Calculated properties

Crystal & Symmetry & System & Functional & Result \\
\hline
Si$_{4}$C$_{3}$Ge & I$\bar{4}$2m & -0.8% uniaxial strain along [001] & DFT (LDA) & strain energy E$_{s}$ 0.617 meV/atom; uniaxial stress (+ tensile, − compressive) -1.766 GPa \\
ordered Ga$_{0.5}$Al$_{0.5}$As & Pmm2 & - & DFT-PBEsol & average volume per atom 22.8 Å3/atom \\